DFT results

Within r2SCAN+rVV10, C6H7ClO4S (P2_12_12_1, no. 19) is found to have a hole effective mass along the a axis of 2.9 m0, a c-axis hole effective mass of 22 m0 and a hole effective mass along b of 24 m0.
K2FeAlB2P4O18H2 (P1, no. 1) was studied in r2SCAN+U, where its effective mass of holes at 4° to the a-axis equals 3.7 m0 and its hole effective mass at 11° from the normal to the ab plane equals 16 m0.
Within r2SCAN meta-GGA, AuNaF6 (R-3, no. 148) is found to have a hole effective mass in the ab plane of 5.5 m0 and a c-axis hole effective mass of 4.4 m0.
Within r2SCAN+rVV10, ScLaNa2Te4 (P2/m, no. 10) is found to have an effective mass of holes at 3° to the a-axis of 0.34 m0, a hole effective mass along b of 0.58 m0 and a hole effective mass at 3° from the normal to the ab plane of 2.6 m0.
Within r2SCAN+rVV10, TaKSBr4 (C2, no. 5) is found to have a hole effective mass along b of 1.4 m0, an effective mass of holes at 3° to the bc-plane normal of 3.2 m0 and a m_h at 3° to [001] of 8.4 m0.
C22H26Br2CuN2O4 (P-1) was studied in r2SCAN+rVV10, where its hole mass m_h at 15 degrees from [1−11] equals 6.1 m0, its hole mass m_h at 7 degrees from [1−1−1] equals 18 m0 and its hole mass m_h at 21 degrees from [110] equals 27 m0.
Rb3InSb2 (Ibam) was studied in r2SCAN+rVV10, where its c-axis hole effective mass equals 1.2 m0, its hole effective mass along the a axis equals 1.5 m0 and its hole effective mass along b equals 7.1 m0.
Mn2AgCs3Br8 (P-3m1, no. 164) was studied in r2SCAN+U+rVV10, where its hole effective mass in the ab plane equals 1.3 m0 and its c-axis hole effective mass equals 35 m0.
Within r2SCAN+rVV10, PbSe2 (Pnnm, no. 58) is found to have a hole effective mass along b of 0.19 m0, a hole effective mass along the a axis of 1.3 m0 and a c-axis hole effective mass of 1.8 m0.
Within r2SCAN+rVV10, Li2Cs2SiS4 (P-1, no. 2) is found to have an effective mass of holes at 18° to the bc-plane normal of 1.5 m0, a hole mass m_h at 10 degrees from [01−1] of 3.1 m0 and a hole mass m_h at 28 degrees from [1−1−1] of 14 m0.
Within r2SCAN meta-GGA, Na2Hg2OsO6 (C2/m) is found to have a c-axis hole effective mass of 0.58 m0 and a hole effective mass along b of 21 m0.
Sr(SH)Br (P63mc) was studied in r2SCAN+rVV10, where its hole effective mass in the ab plane equals 3.4 m0 and its c-axis hole effective mass equals 1.3 m0.
Within r2SCAN+U, CuNi2AsO6 (R3) is found to have a hole effective mass in the ab plane of 8.0 m0 and a c-axis hole effective mass of 11 m0.
Within r2SCAN+rVV10, CsRbHfCl6 (P-31c) is found to have a hole effective mass in the ab plane of 10 m0 and a c-axis hole effective mass of 2.8 m0.
Within r2SCAN+rVV10, demicheleite-(Cl) (BiSCl) (Pnma, no. 62) is found to have a c-axis hole effective mass of 0.55 m0, a hole effective mass along b of 1.3 m0 and a hole effective mass along the a axis of 1.8 m0.
Within r2SCAN meta-GGA, Rb2Ge4O7 (P-3m1, no. 164) is found to have a hole effective mass in the ab plane of 4.3 m0 and a c-axis hole effective mass of 2.6 m0.
TaRb3Te2Se2 (Fmm2, no. 42) was studied in r2SCAN+rVV10, where its hole effective mass along b equals 0.64 m0, its c-axis hole effective mass equals 1.1 m0 and its hole effective mass along the a axis equals 3.2 m0.
Within r2SCAN meta-GGA, RuCrTlO6 (P312, no. 149) is found to have a hole effective mass in the ab plane of 2.1 m0 and a c-axis hole effective mass of 1.9 m0.
CaMgSe2 (R3m) was studied in r2SCAN meta-GGA, where its hole effective mass in the ab plane equals 3.6 m0 and its c-axis hole effective mass equals 0.20 m0.
VCrNaO5 (C2/c, no. 15) was studied in r2SCAN+U, where its c-axis hole effective mass equals 0.096 m0, its m_h* normal to the bc plane equals 11 m0 and its hole effective mass along b equals 16 m0.
ZnSb2F8 (C2/m, no. 12) was studied in r2SCAN+rVV10, where its hole effective mass along b equals 0.88 m0, its hole mass m_h at 14 degrees from [101] equals 5.6 m0 and its hole mass m_h at 19 degrees from [10−1] equals 6.0 m0.
NiIrF6 (R-3) was studied in r2SCAN+U, where its hole effective mass in the ab plane equals 9.3 m0 and its c-axis hole effective mass equals 8.4 m0.
Within r2SCAN meta-GGA, CmBN2 (R-3c) is found to have a hole effective mass in the ab plane of 2.1 m0 and a c-axis hole effective mass of 5.2 m0.
CoCuAg2O4 (P2/m, no. 10) was studied in r2SCAN+U, where its hole effective mass along b equals 0.60 m0 and its c-axis hole effective mass equals 1.1 m0.